Computed values

Compound; Space group; Case; Functional; Perpendicular distance d⊥ above the bulk-terminated terrace [Å]; Shortest silver-copper distance [Å]
Cu; Fm3̄m; silver as a solute on the (100) face, stepped (9 1̄ 1) surface without reconstruction, 11.4 Å terraces, steps parallel to [011], one first-layer Cu at the terrace center replaced by Ag for every 7.6 Å of step; DFT-PBEsol; 0.25; 2.59